First-principles data

formula, symmetry, theory, average volume per atom [Å³ per atom]
Co3Si2, "C2/m, No. 12", DFT-PBEsol, 11
La5TlSe4, "I4/m, No. 87", DFT-r2SCAN, 30
ordered In0.6Ga0.4Te, "I4/mmm, No. 139", PET-MAD-S 1.6 (machine-learned potential), 28
Zr6FeSn2, "P-62m, No. 189", DFT-r2SCAN, 21